Computed values

According to r2SCAN+rVV10, TiCs3Te3 (C2/m) has a hole mass (at 3° from the normal to the bc plane) of 18 m_e and a hole mass (at 3° from c) of 36 m_e.
According to r2SCAN meta-GGA, CuBaO2 (Cmcm) has a hole mass (along c) of 0.37 m_e, a hole mass (along a) of 16 m_e and a hole mass (along b) of 40 m_e.
According to r2SCAN+U, MoSn2TlF8 (P-1) has a hole mass (at 15° from the normal to the ab plane) of 1.1 m_e, a hole mass (at 20° from [1−10]) of 2.4 m_e and a hole mass (at 12° from [110]) of 3.0 m_e.
According to r2SCAN meta-GGA, CaBi2O4 (Fdd2) has a hole mass (along a) of 0.47 m_e, a hole mass (along b) of 0.56 m_e and a hole mass (along c) of 1.6 m_e.
According to r2SCAN+rVV10, C15H12ClN3O5 (P21) has a hole mass (along a) of 1.6 m_e.
At the r2SCAN+rVV10 level, Sn2RbBrCl4 (I4/mcm) shows a hole mass (in the ab plane) of 1.2 m_e and a hole mass (along c) of 2.8 m_e.
At the r2SCAN meta-GGA level, PuSc2Li3Se6 (C2/m) shows a hole mass (along b) of 49 m_e.
According to r2SCAN meta-GGA, MoTe2O7 (P21/c) has a hole mass (at 16° from [10−1]) of 3.9 m_e, a hole mass (along b) of 4.9 m_e and a hole mass (at 30° from the normal to the bc plane) of 14 m_e.
At the r2SCAN+rVV10 level, Tl4IBr3 (Cmmm) shows a hole mass (along c) of 0.33 m_e, a hole mass (along a) of 0.37 m_e and a hole mass (along b) of 0.56 m_e.
At the r2SCAN+rVV10 level, CsAgPtBr6 (P312) shows a hole mass (in the ab plane) of 11 m_e and a hole mass (along c) of 15 m_e.
At the r2SCAN meta-GGA level, K3EuGe3O10H2 (Pnma) shows a hole mass (along c) of 7.3 m_e and a hole mass (along a) of 9.1 m_e.
At the r2SCAN+rVV10 level, Li4PmHo3Te8 (R-3m) shows a hole mass (in the ab plane) of 1.1 m_e and a hole mass (along c) of 0.29 m_e.
According to r2SCAN+U, NbFeBa4O8 (P21/c) has a hole mass (along b) of 4.6 m_e.
According to r2SCAN+rVV10, InZnLaSe3 (P21/m) has a hole mass (along [10−1]) of 0.60 m_e, a hole mass (along b) of 0.88 m_e and a hole mass (at 14° from [101]) of 3.3 m_e.
According to r2SCAN meta-GGA, SmScO3 (Pnma) has a hole mass (along b) of 1.0 m_e, a hole mass (along a) of 3.4 m_e and a hole mass (along c) of 3.9 m_e.
At the r2SCAN meta-GGA level, Hg2Na2PoO6 (C2/m) shows a hole mass (at 16° from [101]) of 2.1 m_e, a hole mass (at 15° from [10−1]) of 6.5 m_e and a hole mass (along b) of 10 m_e.
At the r2SCAN+rVV10 level, Sn2InNaBr8 (P2/m) shows a hole mass (at 18° from [101]) of 0.35 m_e, a hole mass (at 22° from [10−1]) of 1.4 m_e and a hole mass (along b) of 3.3 m_e.
At the r2SCAN meta-GGA level, IrIn2Ga (I41/amd) shows a hole mass (in the ab plane) of 0.21 m_e and a hole mass (along c) of 0.25 m_e.
At the r2SCAN+U level, VNiO4 (Imma) shows a hole mass (along b) of 1.1 m_e, a hole mass (along a) of 1.6 m_e and a hole mass (along c) of 7.8 m_e.
At the r2SCAN+rVV10 level, C7H4N2O2S2 (P21/c) shows a hole mass (at 14° from the normal to the bc plane) of 13 m_e, a hole mass (at 14° from c) of 28 m_e and a hole mass (along b) of 34 m_e.
At the r2SCAN+rVV10 level, CuP2Se (Pbca) shows a hole mass (along c) of 0.48 m_e, a hole mass (along a) of 0.80 m_e and a hole mass (along b) of 2.4 m_e.
According to r2SCAN meta-GGA, NpCa2NaO6 (R3) has a hole mass (in the ab plane) of 9.1 m_e and a hole mass (along c) of 7.7 m_e.
At the r2SCAN meta-GGA level, NaH3F4 (R-3c) shows a hole mass (in the ab plane) of 6.6 m_e and a hole mass (along c) of 4.3 m_e.
At the r2SCAN meta-GGA level, BaAg2ZnF8 (P-1) shows a hole mass (at 3° from [1−10]) of 3.3 m_e, a hole mass (at 11° from [110]) of 11 m_e and a hole mass (at 3° from the normal to the ab plane) of 40 m_e.